[r²SCAN+rVV10] CrFeO3 (space group R-3), neutral Fe-on-Cr antisite, 40-atom cell, from the pure elements: formation energy = 1.87 eV
[DFT-PBEsol] Mo4S3Se5 (space group P3m1), Nb substituting for Mo (site 2 of 4), 1 in 12 (remark: doubtful): net spin moment of the cell = 0.000 μB, largest spin moment on one atom = 0.000 μB
[PET-MAD-S 1.6 (machine-learned potential)] HfSiC2 (space group P63mc): formation energy = -0.14 eV per atom
[DFT (LDA)] CaAlAs (space group P3m1), (11-20) surface, 9.9 Å film: electron affinity = 3.30 eV